Simulation summary

r2SCAN on HSE06 geometries run on theta-Al2O3, (H_i + H_i) complex, defect charge -1, electron spin 1/2, point symmetry ~C1 (remark: this charge is never the stable one) finished: N↑ − N↓ summed over all Al atoms = 0.07 electrons, N↑ − N↓ summed over all H atoms = 0.51 electrons, N↑ − N↓ summed over all O atoms = 0.42 electrons
PBEsol on rescaled r2SCAN geometries run on TiN [Fm-3m], free-standing 5.08 nm thick (100) film, conduction along [001] at 300 K, 24 atomic planes thick (remark: not checked against measurements) finished: Sharvin conductance per unit width with E_F shifted by -0.2 eV = 68.0 G₀/nm, Sharvin conductance per unit width with E_F shifted by -0.1 eV = 70.7 G₀/nm, Sharvin conductance per unit width with E_F shifted by +0.1 eV = 74.4 G₀/nm, Sharvin conductance per unit width with E_F shifted by +0.2 eV = 77.3 G₀/nm
LAK on r2SCAN geometries run on amorphous In-Ga-Zn-O (In:Ga:Zn = 1:4:1), O atom (bonded to 1 In, 1 Ga and 1 Zn; 3.33 Å from the defect) at an O vacancy holding one H (charge -1; as H on metal; the missing O was bonded to 1 In, 1 Ga and 1 Zn; nearest metals Zn at 2.2 Å, Ga at 2.2 Å, In at 2.5 Å, Ga at 2.8 Å and Zn at 3.1 Å) (remark: such values missed their lab check; a learned potential made the glass; it may ionize in a larger cell; metals trap two of the electrons, and in HSE06 such forms are almost never as stable as charge +1) finished: ¹⁷O C_Q = 3.74 MHz
rev-vdW-DF2 run on low-cristobalite SiO2(101) (single-silanol coverage: 4.9 nm⁻²), band of the O-H stretch of weakly hydrogen-bonded OH bonded to Si (the lower in wavenumber of 2 such; one mode per cell) at the reacting site before the step Hf-O-H* + AlMe3 → Hf-O-AlMe2* + CH4 (earlier: HfCl4 binds at O-H and loses Cl as HCl, then H2O replaces the grafted group's Cl with OH, releasing HCl (three times)), slab model with a cell area of 1.6 nm² finished: d_avg of the bonds involved in the stretching mode = 0.981 angstrom